Formula, System, Theory, Remark, Result
a free-standing (011) film of 8 cation layers cut from monoclinic (P21/c) HfO2, "at -1.5% biaxial strain, bare", one-shot HSE06 on r²SCAN+rVV10 orbitals and geometries, not checked against measurements, "specific surface energy (mean of both faces, relative to the equally strained crystal) 1.65 J/m²; E − E_bulk(monoclinic P21/c, unstrained) 488.6 meV per cation; parent-crystal energy at the film's strain, referenced to the bulk monoclinic P21/c phase at zero strain 23.9 meV per cation"
polar o-phase (Pca21) ZrO2 (110) film with 8 layers of metal ions and vacuum on both sides, "polar axis c, with 1 × (O replaced by 2 Cl) on each face per 37 Å² cell", r²SCAN+rVV10, not checked against measurements, "specific surface energy (mean of both faces, relative to the crystal and free HCl and H2O at 0 K) 0.67 J/m²; excess energy over the bulk monoclinic (P21/c) polymorph and free HCl and H2O molecules at 0 K 229.8 meV per cation; E_rel of the parent crystal (reference: bulk monoclinic P21/c) 34.8 meV per cation; energy of the exchange reaction between the bare film and HCl, evolving H2O, per O replaced by 2 Cl (negative if exothermic) -2.813 eV; absolute vacuum-level difference between the two surfaces 0.00 eV; Δ(E_vac − E_VBM) relative to the bare film (bulk VBM, mean of the two faces) 2.67 eV"